Calculated properties

| compound | space group | system | method | remark | result |
|---|---|---|---|---|---|
| Ba₂CaWS₆ | I4/m | -2% biaxial strain in the (001) plane | PBEsol | - | ΔE vs. the undeformed cell 6.369 meV atom⁻¹; ⟨σ∥⟩ (tension positive) -2.138 GPa |
| Cd₅HgS₆ | Cm | +1% biaxial strain in the (001) plane | PET-OMat-S+D3(BJ) (machine-learned potential) | - | ΔE vs. the undeformed cell 1.470 meV atom⁻¹; ⟨σ∥⟩ (tension positive) 0.929 GPa |
| cubic LaAlO3 | Pm-3m | +1.6% biaxial strain in the (001) plane, other dimensions held | PET-MAD-S 1.6 (machine-learned potential) | - | ΔE vs. the undeformed cell 7.629 meV atom⁻¹; ⟨σ∥⟩ (tension positive) 6.792 GPa |
| α-beryllium chloride | - | +4.5% uniaxial strain along [001], other dimensions held | PET-OMAD-S+D3(BJ) (machine-learned potential) | - | ΔE vs. the undeformed cell 9.387 meV atom⁻¹; uniaxial tensile stress (negative in compression) 3.197 GPa |
| Zn₂STe | R3m | +2.25% uniaxial strain along [0001] | PBE | - | ΔE vs. the undeformed cell 3.169 meV atom⁻¹; uniaxial tensile stress (negative in compression) 2.021 GPa |
| Pb₂CdSeTe₂ | I4mm | +3% biaxial strain in the (001) plane, other dimensions held | PET-MAD-S 1.6 (machine-learned potential) | - | ΔE vs. the undeformed cell 17.01 meV atom⁻¹; ⟨σ∥⟩ (tension positive) 2.677 GPa |
| Au2BrI | Amm2 | +2% biaxial strain in the (010) plane | PBE+D3 | doubtful: it includes the strain energy of another functional's geometry | ΔE vs. the undeformed cell 6.782 meV atom⁻¹ |
| Co6Pd | C2/m | +2.4% biaxial strain in the (001) plane | PET-OMat-S (machine-learned potential) | - | ΔE vs. the undeformed cell 10.39 meV atom⁻¹; ⟨σ∥⟩ (tension positive) 5.770 GPa |
| HfSeO | - | sheet, +0.5% biaxial strain in its plane | PBE | - | ΔE vs. the undeformed cell 0.799 meV atom⁻¹; average in-plane stress (tensile positive) 0.748 N/m |
| In₃GaN₄ | P4̄3m | +2.4% biaxial strain in the (110) plane | PET-OMat-S+D3(BJ) (machine-learned potential) | - | ΔE vs. the undeformed cell 13.78 meV atom⁻¹; ⟨σ∥⟩ (tension positive) 6.183 GPa |
| WMoS₂Se₂ | P6̄m2 | +1% biaxial strain in the (0001) plane | PBE+D3(BJ) | - | ΔE vs. the undeformed cell 2.773 meV atom⁻¹; ⟨σ∥⟩ (tension positive) 2.509 GPa |
| IGZO (InGaZnO₄) | R3m | +1.2% biaxial strain in the (0001) plane | PET-OMat-S (machine-learned potential) | - | ΔE vs. the undeformed cell 2.559 meV atom⁻¹; ⟨σ∥⟩ (tension positive) 2.748 GPa |
| PbRu₃O₈ | Cmmm | -1% biaxial strain in the (001) plane | GFN1-xTB (tight binding) | - | ΔE vs. the undeformed cell 0.518 meV atom⁻¹; ⟨σ∥⟩ (tension positive) -1.355 GPa |
| In2Si2O7 | C2/m | -2.4% uniaxial strain along [100] | PBEsol | - | ΔE vs. the undeformed cell 4.264 meV atom⁻¹; uniaxial tensile stress (negative in compression) -4.493 GPa |
| Sn₃GeO₈ | I4̄2m | -1.2% biaxial strain in the (001) plane | PBEsol | - | ΔE vs. the undeformed cell 4.112 meV atom⁻¹; ⟨σ∥⟩ (tension positive) -5.099 GPa |
| W₄MoN₅ | P6̄m2 | -0.8% biaxial strain in the (0001) plane | PET-MAD-S 1.6 (machine-learned potential) | - | ΔE vs. the undeformed cell 2.316 meV atom⁻¹; ⟨σ∥⟩ (tension positive) -4.707 GPa |